alpha-Al₂O₃ (R3̄c, No. 167), C_O-Ca_Al pair, charge -1, spin 1, about C1 symmetry, nucleus: Ca with 5 O at 2.07 to 2.34 Å and 1 C at 2.34 Å, part of the defect, 2.34 Å from the atom with the most spin
functional: PBEsol on HSE06 geometries
remark: the isotropic part lacks core polarization
isotropic ⁴³Ca hyperfine coupling a: -14.6 MHz
axial ⁴³Ca hyperfine coupling b (A∥ = a + 2b): -3.20 MHz

wurtzite GaN, Al_Ga-Ca_Ga pair, charge 0, spin 1/2, about C1 symmetry, nucleus: Ca with 4 N at 2.20 to 2.26 Å, part of the defect, 2.26 Å from the atom with the most spin
functional: r2SCAN on HSE06 geometries
remark: the isotropic part lacks core polarization
isotropic ⁴³Ca hyperfine coupling a: -1.42 MHz
axial ⁴³Ca hyperfine coupling b (A∥ = a + 2b): -6.35 MHz

w-AlN, B_Al-Ca_Al pair, charge +1, spin 1, about C1 symmetry, nucleus: Ca with 5 N at 2.18 to 2.92 Å, part of the defect, 2.92 Å from the atom with the most spin
functional: DD-PBE0 on HSE06 geometries
remark: the isotropic part lacks core polarization
isotropic ⁴³Ca hyperfine coupling a: -8.67 MHz
axial ⁴³Ca hyperfine coupling b (A∥ = a + 2b): -3.36 MHz

β-Ga₂O₃ (C2/m, No. 12), Ca_Ga-Si_Ga pair, charge +1, spin 1/2, on the Ga site with 4 O at a mean 1.84 Å and the Ga site with 6 O at a mean 2.00 Å, about C1 symmetry, nucleus: Ca with 6 O at 2.18 to 2.32 Å, part of the defect, 2.32 Å from the atom with the most spin
functional: hybrid DFT (HSE06)
remark: the isotropic part lacks core polarization
isotropic ⁴³Ca hyperfine coupling a: 2.43 MHz
axial ⁴³Ca hyperfine coupling b (A∥ = a + 2b): -0.28 MHz

monoclinic HfO2 (P21/c), Ca on Hf's site next to W on Hf's site, charge -2, spin 1, about C1 symmetry, nucleus: Ca with 7 O at 2.20 to 2.42 Å, part of the defect, 3.29 Å from the atom with the most spin
functional: r2SCAN on HSE06 geometries
remark: the isotropic part lacks core polarization
isotropic ⁴³Ca hyperfine coupling a: -0.75 MHz
axial ⁴³Ca hyperfine coupling b (A∥ = a + 2b): -0.15 MHz